At the DFT (r2SCAN) level, the (100) surface plane of potassium calcium arsenide KCaAs in P4/nmm (12.7 Å slab) shows an electron affinity of 2.22 eV.

According to r2SCAN-L, an atomically thin sheet of SnPtS$_3$Se in Cm (2-layer stack) (remark: doubtful) has an electron affinity of 4.85 eV.

According to HSEsol, a (010)-oriented CdGe$_2$O$_5$ surface in P$\bar{1}$ (9.9 Å slab) has an electron affinity of 4.64 eV.

According to TPSS, the (11$\bar{2}$0) surface plane of calcium bismuth oxide CaBi$_2$O$_6$ in P$\bar{3}$1m (11.1 Å slab) has an electron affinity of 6.05 eV.

At the DFT-LDA level, an atomically thin sheet of zirconium titanium tin sulfide ZrTiSnS$_6$ (remark: doubtful) shows an electron affinity of 6.17 eV.

According to DFT (PBEsol), the (100) surface plane of indium gallium phosphide In$_4$GaP$_5$ in I$\bar{4}$m2 (6.1 Å slab) has an electron affinity of 4.79 eV.

According to v2-sregTM, an atomically thin sheet of SbGaSe$_2$Te in Pm (1L) (remark: doubtful) has an electron affinity of 4.90 eV.

According to PBEsol+D3(BJ), a (010)-oriented SrBiO$_2$Br surface in P2$_1$/m (8.5 Å slab) has an electron affinity of 2.57 eV.

At the optB86b-vdW level, the (100) surface of NbAsO5 in P4/n (16.5 Å film) shows an electron affinity of 5.35 eV.

At the PBEsol+D3(BJ) level, a (100)-oriented Cd$_3$S$_2$Te surface in Imm2 (6.4 Å slab) shows an electron affinity of 4.01 eV.

At the WC level, the (010) surface of Cs2SrZn2Se4 in C2/m (8.4 Å film) shows an electron affinity of 2.66 eV.

According to DFT-LDA, an atomically thin sheet of vanadium oxide V$_2$O$_5$ in P2$_1$/c (1L) has an electron affinity of 6.74 eV. Experimentally, V2O5 (Pmmn) has an electron affinity of 6.46 eV.

According to DFT (r2SCAN), a (11$\bar{2}$0)-oriented GaAlAsSb surface in R3m (8.4 Å slab) has an electron affinity of 4.01 eV.

According to TASK, a (010)-oriented InSb$_2$Se surface in P$\bar{1}$ (14.0 Å slab) has an electron affinity of 3.52 eV.

At the N12-SX level, the (110) surface plane of magnesium copper phosphide MgCuP in F$\bar{4}$3m (8.2 Å slab) shows an electron affinity of 2.58 eV.

At the hybrid DFT (HSE06) level, the (001) surface plane of tin oxide SnO$_2$ in Pnma (11.3 Å slab) shows an electron affinity of 6.20 eV. Measurements on SnO2 (P42/mnm) find an electron affinity of 4.45 eV.

At the MS0 level, the (010) surface of Hg2Zn3S2Te3 in Imm2 (6.4 Å film) shows an electron affinity of 4.17 eV.

According to DFT (r2SCAN), a (100)-oriented Pb$_2$OF$_2$ surface in P4$_2$/nmc (8.2 Å slab) has an electron affinity of 2.64 eV.

At the HSE12s level, a (100)-oriented K$_2$NaTiOF$_5$ surface in I4mm (11.7 Å slab) shows an electron affinity of 1.97 eV.

According to DFT (PBEsol), the (110) surface plane of YKFr$_2$Br$_6$ in Fm$\bar{3}$m (film thickness 8.2 Å) has an electron affinity of 2.10 eV.

At the DFT (r2SCAN) level, the (101) surface of Tl2SeCl2Br4 in I4/m (5.8 Å film) shows an electron affinity of 4.63 eV.

At the HSE03 level, the (110) surface plane of hafnium nickel germanide HfNiGe in F$\bar{4}$3m (12.3 Å slab) shows an electron affinity of 3.87 eV.

At the mBEEF level, a (100)-oriented monoclinic HfO$_2$ surface (10.0 Å slab) shows an electron affinity of 3.57 eV. Measurements on HfO2 (phase not stated) find an electron affinity of 2.5 eV.

At the hybrid DFT (HSE06) level, a (110)-oriented film of CdSiSb$_2$ (~9 Å thick, indexed on the ordered crystal's axes, outermost Sb replaced by P) shows an electron affinity of 4.28 eV.